First-principles data

| compound | case | functional | remark | result |
|---|---|---|---|---|
| amorphous In-Zn oxide (In:Zn = 5:1) | In atom (with a share of the trapped electrons; neighbours O at 2.13, 2.27, 2.31, 2.34 and 2.49 Å; nearest metal Zn at 2.78 Å; 1.79 Å from the defect) at an O vacancy with one H 2.3 Å away (charge -1; as H on metal; the missing O was bonded to 1 In and 2 Zn; the metals nearest to the vacant site are Zn at 1.5 Å, Zn at 1.6 Å, In at 1.8 Å, In at 3.0 Å and In at 3.7 Å) | DFT-r2SCAN | such values missed their lab check, which had only other elements; a learned potential made the glass; it may ionize in a larger cell; metals trap two of the electrons, and in HSE06 such forms are almost never as stable as charge +1 | quadrupole coupling C_Q of ¹¹⁵In -308 MHz; field-gradient asymmetry η 0.19 |
| non-crystalline In–Ga–Zn oxide with [In]:[Ga]:[Zn] = 3:1:1 | In atom (bonded to 4 O; to 5 O without the defect; 2.02 Å from the defect) at an O vacancy (charge +2; the missing O was bonded to 2 In and 1 Ga; nearest metals Ga at 1.8 Å, In at 2.0 Å, In at 2.5 Å, In at 3.4 Å and Zn at 3.5 Å) | DFT-r2SCAN | such values missed their lab check, which had only other elements; a learned potential made the glass; includes a lasting rearrangement of the glass | quadrupole coupling C_Q of ¹¹⁵In -417 MHz; field-gradient asymmetry η 0.52 |
| non-crystalline InGaZnO$_{4}$ formed by cooling at 270 kelvin per picosecond | In atom (bonded to 5 O; to 6 O without the defect; 3.49 Å from the defect) at an O vacancy with one H 4.6 Å away (charge +1; as H on metal; the missing O was bonded to 1 In and 3 Zn; the metals nearest to the vacant site are Zn at 1.9 Å, Zn at 2.3 Å, In at 2.6 Å, Zn at 2.9 Å and Ga at 3.2 Å) | HSE06 on r2SCAN geometries | such values missed their lab check, which had only other elements; a learned potential made the glass; includes a lasting rearrangement of the glass | quadrupole coupling C_Q of ¹¹⁵In 374 MHz |
| In-Zn-O in the amorphous phase (In:Zn at. ratio 1:1) | In atom (bonded to 5 O; to 6 O without the defect; 2.05 Å from the defect) at an O vacancy (charge 0; the missing O was bonded to 2 In and 2 Zn; nearest metals In at 1.7 Å, In at 2.0 Å, Zn at 2.1 Å, Zn at 2.5 Å and In at 3.6 Å) | LAK on r2SCAN geometries | such values missed their lab check, which had only other elements; a learned potential made the glass | quadrupole coupling C_Q of ¹¹⁵In 151 MHz |
| In-Zn-O in the amorphous phase (In:Zn at. ratio 2:1) | In atom (bonded to 6 O at 2.06 to 2.33 Å) (the higher in coupling of 2 such), defect-free, quenched sample 6 | r2SCAN with semicore states | such values missed their lab check, which had only other elements; a learned potential made the glass; the sign means little, as η is near 1 | quadrupole coupling C_Q of ¹¹⁵In 182 MHz |
| amorphous In-Ga oxide (In:Ga = 2:1) | In atom (bonded to 6 O at 2.11 to 2.36 Å), defect-free, quenched sample 4 | r2SCAN with semicore states | such values missed their lab check, which had only other elements; a learned potential made the glass | quadrupole coupling C_Q of ¹¹⁵In -109 MHz |
| non-crystalline In–Ga–Zn oxide with [In]:[Ga]:[Zn] = 2:1:3 | In atom (bonded to 6 O; 3.94 Å from the defect) at interstitial H (charge -1; as H on metal; nearest metals Zn at 1.7 Å, Zn at 1.8 Å, Zn at 1.9 Å, Ga at 3.5 Å and In at 3.5 Å) | LAK on r2SCAN geometries | such values missed their lab check, which had only other elements; a learned potential made the glass; usually not the lowest form at this charge; includes a lasting rearrangement of the glass | quadrupole coupling C_Q of ¹¹⁵In 171 MHz |
| In-Ga-O in the amorphous phase (In:Ga at. ratio 3:1) | In atom (bonded to 6 O; 2.42 Å from the defect) at interstitial H (charge +1; as a hydroxyl; nearest metals In at 2.4 Å, In at 2.6 Å, Ga at 2.8 Å, In at 2.8 Å and In at 3.0 Å) | HSE06 on r2SCAN geometries | such values missed their lab check, which had only other elements; a learned potential made the glass; includes a lasting rearrangement of the glass | quadrupole coupling C_Q of ¹¹⁵In -175 MHz |
| amorphous In-Ga-Zn oxide (In:Ga:Zn = 2:3:1) | In atom (with a share of the trapped electrons; neighbours O at 2.09, 2.16, 2.27 and 2.50 Å; nearest metal In at 2.92 Å; 1.61 Å from the defect) at an O vacancy holding one H (charge -1; as H on metal; the missing O was bonded to 2 In and 2 Ga; nearest metals In at 1.6 Å, In at 2.1 Å, Ga at 2.2 Å, Ga at 2.3 Å and Zn at 3.4 Å) | HSE06 on r2SCAN geometries | such values missed their lab check, which had only other elements; a learned potential made the glass; metals trap two of the electrons, and in HSE06 such forms are almost never as stable as charge +1 | quadrupole coupling C_Q of ¹¹⁵In -257 MHz; field-gradient asymmetry η 0.52 |
| non-crystalline In–Ga–Zn oxide with [In]:[Ga]:[Zn] = 4:1:1 | In atom (bonded to 5 O; 2.87 Å from the defect) at interstitial H (charge +1; as a hydroxyl; nearest metals Zn at 2.4 Å, Ga at 2.5 Å, In at 2.6 Å, In at 2.8 Å and In at 2.9 Å) | LAK on r2SCAN geometries | such values missed their lab check, which had only other elements; a learned potential made the glass | quadrupole coupling C_Q of ¹¹⁵In 104 MHz |
| amorphous In2O3 | In atom (neighbours O at 2.05, 2.06, 2.07 and 2.11 Å; nearest metal In at 3.32 Å; 2.23 Å from the defect) at an O vacancy (charge +2; the missing O was bonded to 3 In; nearest metals In at 2.1 Å, In at 2.2 Å, In at 2.5 Å, In at 3.4 Å and In at 3.8 Å) | DFT-r2SCAN | such values missed their lab check, which had only other elements; a learned potential made the glass | quadrupole coupling C_Q of ¹¹⁵In 320 MHz; field-gradient asymmetry η 0.38 |
| amorphous In-Zn oxide (In:Zn = 1:2) | In atom (bonded to 5 O; to 6 O without the defect; 3.56 Å from the defect) at an O vacancy (charge +2; the missing O was bonded to 2 In and 2 Zn; nearest metals Zn at 1.7 Å, In at 2.2 Å, In at 2.3 Å, Zn at 2.9 Å and Zn at 3.2 Å) | DFT-r2SCAN | such values missed their lab check, which had only other elements; a learned potential made the glass | quadrupole coupling C_Q of ¹¹⁵In 233 MHz; field-gradient asymmetry η 0.14 |
| non-crystalline In–Ga–Zn oxide with [In]:[Ga]:[Zn] = 3:2:1 | In atom (with a share of the trapped electrons; neighbours O at 2.16, 2.22, 2.22 and 2.29 Å; nearest metal Zn at 3.01 Å; 1.89 Å from the defect) at an O vacancy (charge 0; the missing O was bonded to 3 In and 1 Zn; nearest metals In at 1.9 Å, Zn at 1.9 Å, In at 2.1 Å, In at 3.2 Å and Zn at 3.5 Å) | LAK on r2SCAN geometries | such values missed their lab check, which had only other elements; a learned potential made the glass; it may ionize in a larger cell | quadrupole coupling C_Q of ¹¹⁵In 95 MHz; field-gradient asymmetry η 0.15 |
| In-Ga-O in the amorphous phase (In:Ga at. ratio 1:5) | In atom (bonded to 5 O; 2.90 Å from the defect) at interstitial H (charge -1; as H on metal; nearest metals Ga at 1.6 Å, Ga at 2.1 Å, In at 2.9 Å, Ga at 3.0 Å and Ga at 3.0 Å) | DFT-r2SCAN | such values missed their lab check, which had only other elements; a learned potential made the glass; usually not the lowest form at this charge | quadrupole coupling C_Q of ¹¹⁵In 343 MHz; field-gradient asymmetry η 0.74 |
| non-crystalline In–Ga–Zn oxide with [In]:[Ga]:[Zn] = 5:1:6 | In atom (bonded to 5 O; 3.27 Å from the defect) at interstitial H (charge -1; as H on metal; nearest metals Zn at 1.6 Å, In at 2.0 Å, In at 3.3 Å, In at 3.3 Å and Zn at 3.4 Å) | HSE06 on r2SCAN geometries | such values missed their lab check, which had only other elements; a learned potential made the glass; usually not the lowest form at this charge | quadrupole coupling C_Q of ¹¹⁵In -216 MHz |
| non-crystalline In–Ga–Zn oxide with [In]:[Ga]:[Zn] = 4:2:3 | In atom (bonded to 5 O; 3.53 Å from the defect) at an O vacancy holding one H (charge -1; as H on metal; the missing O was bonded to 1 In, 1 Ga and 1 Zn; nearest metals Ga at 1.8 Å, Zn at 2.5 Å, In at 2.6 Å, Zn at 3.0 Å and In at 3.5 Å) | LAK on r2SCAN geometries | such values missed their lab check, which had only other elements; a learned potential made the glass; it may ionize in a larger cell; metals trap two of the electrons, and in HSE06 such forms are almost never as stable as charge +1 | quadrupole coupling C_Q of ¹¹⁵In -180 MHz |
| amorphous In-Ga-Zn oxide (In:Ga:Zn = 1:3:2) | In atom (bonded to 5 O; 3.89 Å from the defect) at an O vacancy (charge 0; the missing O was bonded to 1 In, 1 Ga and 2 Zn; nearest metals In at 1.5 Å, Zn at 1.8 Å, Ga at 2.0 Å, Zn at 2.5 Å and Ga at 3.6 Å) | HSE06 on r2SCAN geometries | such values missed their lab check, which had only other elements; a learned potential made the glass | quadrupole coupling C_Q of ¹¹⁵In 233 MHz |
| In-Zn-O in the amorphous phase (In:Zn at. ratio 1:3) | In atom (bonded to 6 O; 3.74 Å from the defect) at an O vacancy with one H 4.1 Å away (charge -1; as H on metal; the missing O was bonded to 1 In and 3 Zn; the metals nearest to the vacant site are In at 1.4 Å, Zn at 1.8 Å, Zn at 2.1 Å, Zn at 2.7 Å and Zn at 3.3 Å) | DFT-r2SCAN | such values missed their lab check, which had only other elements; a learned potential made the glass; it may ionize in a larger cell; metals trap two of the electrons, and in HSE06 such forms are almost never as stable as charge +1 | quadrupole coupling C_Q of ¹¹⁵In 70 MHz; field-gradient asymmetry η 0.67 |
| non-crystalline In–Ga–Zn oxide with [In]:[Ga]:[Zn] = 10:1:1 | In atom (bonded to 6 O; 3.99 Å from the defect) at an O vacancy (charge +2; the missing O was bonded to 2 In and 1 Zn; nearest metals In at 2.4 Å, Zn at 2.5 Å, In at 2.6 Å, In at 3.3 Å and In at 3.6 Å) | HSE06 on r2SCAN geometries | such values missed their lab check, which had only other elements; a learned potential made the glass; the structure isn't a minimum in HSE06; includes a lasting rearrangement of the glass | quadrupole coupling C_Q of ¹¹⁵In 321 MHz |
| non-crystalline In–Ga–Zn oxide with [In]:[Ga]:[Zn] = 1:4:1 | In atom (bonded to 6 O; 3.56 Å from the defect) at an O vacancy (charge +2; the missing O was bonded to 1 Ga and 2 Zn; nearest metals Ga at 2.2 Å, Zn at 2.4 Å, Zn at 2.6 Å, Ga at 3.2 Å and Ga at 3.5 Å) | LAK on r2SCAN geometries | such values missed their lab check, which had only other elements; a learned potential made the glass; includes a lasting rearrangement of the glass | quadrupole coupling C_Q of ¹¹⁵In -156 MHz |
| In-Ga-O in the amorphous phase (In:Ga at. ratio 1:1) | In atom (bonded to 6 O at 2.06 to 2.29 Å), defect-free, quenched sample 7 | LAK on r2SCAN geometries | such values missed their lab check, which had only other elements; a learned potential made the glass | quadrupole coupling C_Q of ¹¹⁵In 72 MHz |
| non-crystalline In–Ga–Zn oxide with [In]:[Ga]:[Zn] = 3:1:2 | In atom (bonded to 6 O; 3.81 Å from the defect) at an O vacancy (charge +2; the missing O was bonded to 2 In, 1 Ga and 1 Zn; nearest metals In at 2.0 Å, Ga at 2.1 Å, In at 2.6 Å, Zn at 2.8 Å and Zn at 3.2 Å) | LAK on r2SCAN geometries | such values missed their lab check, which had only other elements; a learned potential made the glass; includes a lasting rearrangement of the glass; the sign means little, as η is near 1 | quadrupole coupling C_Q of ¹¹⁵In 159 MHz |
| non-crystalline In–Ga–Zn oxide with [In]:[Ga]:[Zn] = 1:2:1 | In atom (bonded to 5 O; 3.64 Å from the defect) at interstitial H (charge -1; as H on metal; nearest metals Ga at 1.6 Å, Zn at 2.2 Å, Zn at 2.6 Å, Ga at 3.1 Å and Ga at 3.2 Å) | DFT-r2SCAN | such values missed their lab check, which had only other elements; a learned potential made the glass; usually not the lowest form at this charge; includes a lasting rearrangement of the glass | quadrupole coupling C_Q of ¹¹⁵In -84 MHz; field-gradient asymmetry η 0.69 |
| amorphous In-Ga-Zn oxide (In:Ga:Zn = 5:1:3) | In atom (neighbours O at 2.06, 2.09, 2.15 and 2.19 Å; H at 1.84 Å; nearest metal Zn at 3.15 Å; 1.84 Å from the defect) at an O vacancy holding two H (charge 0; as two H on metals; the missing O was bonded to 2 In and 2 Zn; nearest metals In at 2.1 Å, Zn at 2.3 Å, In at 2.4 Å, Zn at 2.6 Å and Zn at 3.7 Å) | DFT-r2SCAN | such values missed their lab check, which had only other elements; a learned potential made the glass | quadrupole coupling C_Q of ¹¹⁵In -209 MHz; field-gradient asymmetry η 0.60 |
| non-crystalline In–Ga–Zn oxide with [In]:[Ga]:[Zn] = 1:1:2 | In atom (bonded to 6 O at 2.12 to 2.39 Å), defect-free, quenched sample 8 | r2SCAN with semicore states | such values missed their lab check, which had only other elements; a learned potential made the glass | quadrupole coupling C_Q of ¹¹⁵In 199 MHz |
| amorphous In-Ga oxide (In:Ga = 1:2) | In atom (bonded to 5 O at 2.06 to 2.60 Å), defect-free, quenched sample 4 | LAK on r2SCAN geometries | such values missed their lab check, which had only other elements; a learned potential made the glass | quadrupole coupling C_Q of ¹¹⁵In -186 MHz |